Computed values

InP(001) 2×2 surface under H coverage, neutral N atom on P's site, 1 H/dimer, cell area 1.39 nm² by rev-vdW-DF2//r²SCAN+rVV10 (remark: r2SCAN+rVV10 missed its lab check) -> segregation energy from the ninth atomic layer to the top atomic layer (a covered site) (negative if favourable) -0.64 eV, segregation energy from the ninth atomic layer to the top atomic layer (a threefold site next to one anion) (negative if favourable) -0.21 eV, segregation energy from the ninth atomic layer to the third atomic layer (negative if favourable) -0.46 eV, segregation energy from the ninth atomic layer to the fifth atomic layer (negative if favourable) -0.03 eV, segregation energy from the ninth atomic layer to the seventh atomic layer (negative if favourable) -0.12 eV
InP(001) 2×2 surface under H coverage, neutral Bi atom on P's site, 1 H/dimer, cell area 1.39 nm² by rev-vdW-DF2//r²SCAN+rVV10 (remark: r2SCAN+rVV10 missed its lab check) -> segregation energy from the ninth atomic layer to the top atomic layer (a covered site) (negative if favourable) -0.05 eV, segregation energy from the ninth atomic layer to the top atomic layer (a threefold site next to one anion) (negative if favourable) -1.14 eV, segregation energy from the ninth atomic layer to the third atomic layer (negative if favourable) -0.57 eV, segregation energy from the ninth atomic layer to the fifth atomic layer (negative if favourable) -0.06 eV, segregation energy from the ninth atomic layer to the seventh atomic layer (negative if favourable) -0.11 eV